monoclinic V4MnO5 in C2/m, monoclinic / r2SCAN / max. atomic moment: 4.05 μB / volume magnetization μ_0M: 0.00 T / energy by which FM order is favored over the best competing order: -366 meV per magnetic atom
triclinic CoLiP3O9 in P1, triclinic / r²SCAN+U (remark: the magnetic order is undecided) / max. atomic moment: 2.65 μB / volume magnetization μ_0M: 0.23 T
MnCoIrSb in F-43m / r2SCAN / max. atomic moment: 3.86 μB / volume magnetization μ_0M: 1.17 T / modulus of the electron spin polarization P(E_F): 100 % / energy by which FM order is favored over the best competing order: 67 meV per magnetic atom
orthorhombic Ce2Ba2O5 in Pbam, orthorhombic / r²SCAN+U (remark: the magnetic order is undecided) / max. atomic moment: 0.91 μB / volume magnetization μ_0M: 0.00 T / energy by which FM order is favored over the best competing order: 0.0 meV per magnetic atom
hexagonal Ir3Ni3Mo2 in P-6m2, hexagonal / r2SCAN / max. atomic moment: 0.11 μB / volume magnetization μ_0M: 0.04 T / modulus of the electron spin polarization P(E_F): 22 % / energy by which FM order is favored over the best competing order: 1 meV per magnetic atom
Hf2MnIn in Fm-3m / r2SCAN / max. atomic moment: 3.91 μB / volume magnetization μ_0M: 0.00 T / modulus of the electron spin polarization P(E_F): 0.0 % / energy by which FM order is favored over the best competing order: -40 meV per magnetic atom
orthorhombic MnCu3Te2S2 in Cmm2, orthorhombic / r2SCAN / max. atomic moment: 2.97 μB / volume magnetization μ_0M: 0.13 T / modulus of the electron spin polarization P(E_F): 76 % / energy by which FM order is favored over the best competing order: 16 meV per magnetic atom
triclinic NiHPO4·4H2O in P1, triclinic / PBEsol / max. atomic moment: 1.55 μB / volume magnetization μ_0M: 0.00 T / energy by which FM order is favored over the best competing order: -6 meV per magnetic atom
Na2Cu2TeO6 in C2/m / r2SCAN / max. atomic moment: 0.65 μB / volume magnetization μ_0M: 0.00 T / energy by which FM order is favored over the best competing order: -15 meV per magnetic atom
hexagonal ScFeLiSe3 in P6322, hexagonal / r²SCAN+rVV10 / max. atomic moment: 3.42 μB / volume magnetization μ_0M: 0.00 T / energy by which FM order is favored over the best competing order: -116 meV per magnetic atom
rhombohedral CrCaKF6 in R3, rhombohedral / r²SCAN+U (remark: the magnetic order is undecided) / max. atomic moment: 2.41 μB / volume magnetization μ_0M: 0.00 T / energy by which FM order is favored over the best competing order: 0.0 meV per magnetic atom
tetragonal FeSrO4 in I41/a, tetragonal / r²SCAN+U+rVV10 / max. atomic moment: 1.43 μB / volume magnetization μ_0M: 0.00 T / energy by which FM order is favored over the best competing order: -8 meV per magnetic atom